r2SCAN meta-GGA predicts that LiCuGe (P4/nmm) has a volumetric mass density of 5.01 g/cc, a decomposition energy ΔEd (compound minus competing phases) of 103 meV/atom, a cohesive energy of 3.26 eV per atom and a DOS at the Fermi level of 0.41 per eV per atom.
r2SCAN meta-GGA gives NaTl3F6 (Fm-3m, No. 225) a volumetric mass density of 7.38 g/cc, a decomposition energy ΔEd (compound minus competing phases) of -14 meV/atom and a cohesive energy of 3.47 eV per atom.